First-principles data

[r²SCAN] tetragonal CuAlSe2 (space group No. 84), +2.25% biaxial strain in the (001) plane: energy relative to the unstrained cell = 1.916 meV/atom, mean in-plane stress, positive in tension = 0.469 GPa
[GGA-PBEsol] β′-MoO3, -1% biaxial strain in the (001) plane: energy relative to the unstrained cell = 0.781 meV/atom, mean in-plane stress, positive in tension = -0.973 GPa